Computed values

RhAsS (Pca21), Ni substituting for Rh, 1 in 8 by DFT-PBEsol (remark: doubtful: the moment doesn't fit the electron count, so bands are partly filled on this k-mesh) => net μ_spin per cell 0.627 μ_B, largest on-site spin moment 0.231 μ_B